Calculated properties

hybrid DFT (HSE06) predicts that a substitutional lanthanum impurity at the hafnium site in o-HfO2 (space group No. 29) (spin magnetic moments of 2 and 1 μB in charge states +1 and 0, respectively, metastable in charge state 0) (remark: the same atoms are lower as another defect; such values missed their lab check) has an effective vibrational energy ħΩ of the charge +1 state along the +1/0 configuration coordinate of 28 meV, a reorganization energy in charge state 0, from the optimized geometry of charge state +1 of 1.39 eV, a Huang–Rhys S of the final charge state 0 after a vertical transition at the geometry of charge state +1 of 39 and an effective vibrational energy ħΩ of the charge 0 state along the +1/0 configuration coordinate of 31 meV.
HISS predicts that a substitutional strontium impurity at the zirconium site in monoclinic ZrO2 (space group No. 14) (spin magnetic moments of 0 and 1 μB in charge states 0 and -1, respectively, metastable in charge state 0) (remark: one charge is never the lowest (negative U); such values missed their lab check) has an effective vibrational energy ħΩ of the charge 0 state along the 0/-1 configuration coordinate of 58 meV, a reorganization energy in charge state -1, from the optimized geometry of charge state 0 of 4.45 eV, a Huang–Rhys S of the final charge state -1 after a vertical transition at the geometry of charge state 0 of 120 and an effective vibrational energy ħΩ of the charge -1 state along the 0/-1 configuration coordinate of 37 meV.
DD-r2SCAN predicts that interstitial H next to interstitial O in bixbyite In2O3 (space group Ia-3) (net spin 1 μB at charge +2 and 0 μB at charge +1, in a metastable form at charge +2) (remark: the pair isn't bound at some charges; such values missed their lab check) has an effective vibrational energy ħΩ of the charge +2 state along the +2/+1 configuration coordinate of 34 meV, a reorganization energy in charge state +1, from the optimized geometry of charge state +2 of 1.66 eV, a Huang–Rhys S of the final charge state +1 after a vertical transition at the geometry of charge state +2 of 37, an effective vibrational energy ħΩ of the charge +1 state along the +2/+1 configuration coordinate of 42 meV and an emission FWHM at 0 K for electron capture in charge state +2 of 0.55 eV.
hybrid DFT (HSE06) predicts that a substitutional iron impurity at the hafnium site in tetragonal Hf1 O4 Si1 (space group No. 141) (total spin moment of 6 μB in the 0 charge state and 5 μB in the -1 charge state) (remark: the spin is unsure; such values missed their lab check) has an effective vibrational energy ħΩ of the charge 0 state along the 0/-1 configuration coordinate of 29 meV, a reorganization energy in charge state -1, from the optimized geometry of charge state 0 of 1.37 eV, a Huang–Rhys S of the final charge state -1 after a vertical transition at the geometry of charge state 0 of 37, an effective vibrational energy ħΩ of the charge -1 state along the 0/-1 configuration coordinate of 31 meV and an emission FWHM at 0 K for electron capture in charge state 0 of 0.59 eV.
DFT (r2SCAN) gives a substitutional calcium impurity at the gallium site neighboring a substitutional phosphorus impurity at the nitrogen site in wurtzite GaN (spin magnetic moments of 0 and 1 μB in charge states +1 and 0, respectively, metastable in charge state 0) (remark: one vibration describes it poorly; such values missed their lab check) an effective vibrational energy ħΩ of the charge +1 state along the +1/0 configuration coordinate of 40 meV and an effective vibrational energy ħΩ of the charge 0 state along the +1/0 configuration coordinate of 23 meV.
DD-r2SCAN gives a substitutional silicon impurity at the arsenic site neighboring a vacant arsenic site in zinc-blende GaAs (space group No. 216) (total spin moment of 1 μB in the +1 charge state and 0 μB in the 0 charge state) (remark: one charge is never the lowest (negative U); one vibration describes it poorly; such values missed their lab check) an effective vibrational energy ħΩ of the charge +1 state along the +1/0 configuration coordinate of 10 meV, a Huang–Rhys S of the final charge state 0 after a vertical transition at the geometry of charge state +1 of 54, an effective vibrational energy ħΩ of the charge 0 state along the +1/0 configuration coordinate of 11 meV and an emission FWHM at 0 K for electron capture in charge state +1 of 0.13 eV.
hybrid DFT (HSE06) gives an interstitial hydrogen atom in cubic AlAs (total spin moment of 1 μB in the 0 charge state and 0 μB in the -1 charge state) (remark: one charge is never the lowest (negative U); such values missed their lab check) an effective vibrational energy ħΩ of the charge 0 state along the 0/-1 configuration coordinate of 21 meV, a reorganization energy in charge state -1, from the optimized geometry of charge state 0 of 0.92 eV, a Huang–Rhys S of the final charge state -1 after a vertical transition at the geometry of charge state 0 of 38, an effective vibrational energy ħΩ of the charge -1 state along the 0/-1 configuration coordinate of 24 meV and an emission FWHM at 0 K for electron capture in charge state 0 of 0.34 eV.
hybrid DFT (HSE06) predicts that a substitutional yttrium impurity at the germanium site in rutile GeO2 (space group No. 136) (total spin moment of 2 μB in the +1 charge state and 1 μB in the 0 charge state) (remark: such values missed their lab check) has an effective vibrational energy ħΩ of the charge +1 state along the +1/0 configuration coordinate of 33 meV, a reorganization energy in charge state 0, from the optimized geometry of charge state +1 of 1.26 eV, a Huang–Rhys S of the final charge state 0 after a vertical transition at the geometry of charge state +1 of 27 and an effective vibrational energy ħΩ of the charge 0 state along the +1/0 configuration coordinate of 39 meV.
DFT (r2SCAN) predicts that C on O's site in MgO (space group Fm-3m) (net spin 2 μB at charge +2 and 3 μB at charge +1) (remark: one charge is never the lowest (negative U); one vibration describes it poorly; such values missed their lab check) has an effective vibrational energy ħΩ of the charge +2 state along the +2/+1 configuration coordinate of 112 meV and an effective vibrational energy ħΩ of the charge +1 state along the +2/+1 configuration coordinate of 48 meV.
hybrid DFT (HSE06) predicts that interstitial O in wurtzite AlN (space group P63mc) (net spin 1 μB at charge +1 and 0 μB at charge 0) (remark: the same atoms are lower as another defect; such values missed their lab check) has an effective vibrational energy ħΩ of the charge +1 state along the +1/0 configuration coordinate of 40 meV, a reorganization energy in charge state 0, from the optimized geometry of charge state +1 of 1.34 eV, a Huang–Rhys S of the final charge state 0 after a vertical transition at the geometry of charge state +1 of 24, an effective vibrational energy ħΩ of the charge 0 state along the +1/0 configuration coordinate of 52 meV and an emission FWHM at 0 K for electron capture in charge state +1 of 0.47 eV.
hybrid DFT (HSE06) predicts that C on O's site in hexagonal La2O3 (space group P-3m1) (net spin 1 μB at charge +5 and 0 μB at charge +4, in a metastable form at charge +5) (remark: it has rearranged away from the named sites; one charge is never the lowest (negative U); an unsure charge correction; such values missed their lab check) has an effective vibrational energy ħΩ of the charge +5 state along the +5/+4 configuration coordinate of 25 meV, a reorganization energy in charge state +4, from the optimized geometry of charge state +5 of 1.63 eV, a Huang–Rhys S of the final charge state +4 after a vertical transition at the geometry of charge state +5 of 46, an effective vibrational energy ħΩ of the charge +4 state along the +5/+4 configuration coordinate of 32 meV and an emission FWHM at 0 K for electron capture in charge state +5 of 0.56 eV.
hybrid DFT (HSE06) gives a substitutional magnesium impurity at the scandium site in cubic Sc2O3 (6-fold O-coordinated Sc site, mean distance 2.12 Å, total magnetic moment 2 μB for q = +1 and 1 μB for q = 0) (remark: the same atoms are lower as another defect; such values missed their lab check) an effective vibrational energy ħΩ of the charge +1 state along the +1/0 configuration coordinate of 40 meV, a reorganization energy in charge state 0, from the optimized geometry of charge state +1 of 1.36 eV, a Huang–Rhys S of the final charge state 0 after a vertical transition at the geometry of charge state +1 of 26 and an effective vibrational energy ħΩ of the charge 0 state along the +1/0 configuration coordinate of 48 meV.
hybrid DFT (HSE06) predicts that Ca on Ga's site next to a vacancy of Ga in beta-Ga2O3 (space group C2/m) (on the Ga site with 4 O neighbours at a mean 1.84 Å and the Ga site with 4 O neighbours at a mean 1.84 Å, net spin 3 μB at charge +3 and 4 μB at charge +2) (remark: it has rearranged away from the named sites; the same atoms are lower as another defect; the spin is unsure; one charge is never the lowest (negative U); one vibration describes it poorly; such values missed their lab check) has an effective vibrational energy ħΩ of the charge +3 state along the +3/+2 configuration coordinate of 91 meV and an effective vibrational energy ħΩ of the charge +2 state along the +3/+2 configuration coordinate of 28 meV.